DFT results

Task: estimate the DD-PBE0 on HSE06 geometries result for the F_O-As_Si complex in alpha-quartz O2Si (charge +1, spin 1/2, about C1 symmetry, nucleus: O with 1 Si at 1.67 Å and 1 As at 1.71 Å, 1.71 Å from the atom with the most spin) (remark: this charge is never the stable one).
Answer: ¹⁷O Fermi contact term -28.7 MHz, oxygen-17 anisotropic hyperfine constant b, defined by A∥ = a + 2b -29.9 MHz, nuclear quadrupole coupling constant of ¹⁷O -8.19 MHz and net unpaired spin inside the atomic Voronoi polyhedron 0.155 electrons

Task: estimate the r2SCAN on HSE06 geometries result for the Co_Hf defect in m-HfO2 (charge -1, spin 2, about C1 symmetry, nucleus: O with 3 Hf at 2.10 to 2.19 Å and 1 Co at 2.31 Å, 2.31 Å from the atom with the most spin) (remark: in a test radical the isotropic part was over 25% off the all-electron value).
Answer: ¹⁷O Fermi contact term -8.68 MHz and oxygen-17 anisotropic hyperfine constant b, defined by A∥ = a + 2b -2.59 MHz